At the hybrid DFT (HSE06) level, Nb$_2$Pt (I4/mcm) ((001)-plane biaxial strain: +1.6%) shows a theoretical electronic band gap of 0.00 eV. As measured, unstrained Nb2Pt (P42/mnm) has a band gap of 0 eV (a metal, no gap).
At the DFT (r2SCAN) level, YGaAl3N5 (Imm2) (+1% biaxial strain in the (100) plane) shows a volume per atom of 12.1 A^3/atom.
According to DFT (PBEsol), MoNbTiZn (P4mm) (-3% strain along the [001] axis, no transverse cell relaxation) has a softest optical mode frequency at q = 0 (negative if unstable) of 157.7 cm⁻¹.
At the DFT (PBEsol) level, CoIr$_4$ (R$\bar{3}$m) shows a N(E) within ~0.2 eV of E$_F$ of 1.003 states/eV per atom, a spin polarization P close to the Fermi level of -10.98 %, a Hill-averaged shear modulus G$_H$ of 219.0 GPa, a VRH Young's modulus of 543.4 GPa, an elastic constant C$_{11}$ of 692.5 GPa and an elastic constant C$_{12}$ of 210.2 GPa.
According to MACE-MPA-0 (machine-learned potential), AlCSc$_2$ MAX phase has a formation energy of -0.46 eV per atom.
According to TM, Ca3NbO4 (P2/c) (on the lattice of Ca3VO4) has a N(E) within ~0.4 eV of E$_F$ of 0.206 states/eV per atom.
At the hybrid DFT (HSE06) level, Br$_6$CdSi (R$\bar{3}$) shows a theoretical electronic band gap of 2.23 eV.
At the hybrid DFT (HSE06) level, Pb$_4$SSe$_2$Te (Cmmm) shows a formation energy of -0.55 eV per atom.